First-principles data

| Compound | Symmetry | Functional | Remark | Computed band-gap energy [eV] |
|---|---|---|---|---|
| monoclinic BaUI6 | Cc | DFT-HSE06 | - | 2.46 |
| monoclinic Ba2SrCaS4 | P2/m | DFT-HSE06 | - | 3.09 |
| orthorhombic SrCd2O3 | Immm | DFT-r2SCAN | - | 1.20 |
| monoclinic K2AgCu3F12 | Cm | DFT-HSE06 | - | 0.00 |
| tetragonal MgZr4Cu | P4/mmm | DFT-r2SCAN | - | 0.00 |
| ErBr3 | C2/m | r2SCAN+rVV10 | 4f levels left out | 4.22 |
| NiGa2Se4 | P-3m1 | DFT-HSE06 | - | 1.51 |
| RaZn(CO3)F2 | P63/m | DFT-HSE06 | - | 6.80 |
| Cu6NbWTe8 | P-4m2 | DFT-HSE06 | - | 0.00 |
| monoclinic Y2In2Al | C2/m | DFT-r2SCAN | - | 0.00 |
| rhombohedral SrB2TeO6 | R-3 | DFT-HSE06 | - | 4.03 |
| PdPaI6 | C2/m | DFT-HSE06 | - | 1.31 |